Simulation summary

r2SCAN+rVV10 predicts that the etch step (*O)SiF3 + HF(g) → *OH + SiF4(g) (HF breaking the last Si-O back bond; once the site has reacted with 1 HF) on α-quartz SiO2(0001) slab terminated with 9.7 fluorine atoms per nm² (1.44 nm² cell) has a zero-point vibrational energy (ZPVE) correction to the barrier height from the adsorbed state of -0.05 eV, a vibrational zero-point correction to the saddle-point energy relative to the infinitely separated reactants of 0.01 eV, a ZPE correction to the reactant adsorption energy of 0.06 eV and a ZPE(separated products) − ZPE(separated reactants) of 0.07 eV. r2SCAN+rVV10 gives the etch step (*Si)GeH(OH)2 + HCl(g) → *SiH + GeHCl(OH)2(g) (HCl breaking the last Ge-Si back bond) on Si(111), with one H on each top Si atom (1.15 nm² cell) a zero-point vibrational energy (ZPVE) correction to the barrier height from the adsorbed state of -0.07 eV, a vibrational zero-point correction to the saddle-point energy relative to the infinitely separated reactants of -0.01 eV, a ZPE correction to the reactant adsorption energy of 0.06 eV and a ZPE(separated products) − ZPE(separated reactants) of 0.04 eV. r2SCAN+rVV10 predicts that the reaction PH3(g) + Cl* → PH2* + HCl(g) (exchange with a surface group; the two bonds swap partners) at a surface Ge atom next to Ge on Si(001) surface with a 2×1 surface unit cell and Cl termination (2.36 nm² cell) has a ZPE(TS) − ZPE(adsorbed state) of -0.06 eV, a ZPE contribution to the saddle-point energy relative to the separated reactants of -0.03 eV, a zero-point energy correction to the adsorption energy before reaction of 0.03 eV and a change in zero-point energy from the separated reactants to the separated products of -0.01 eV.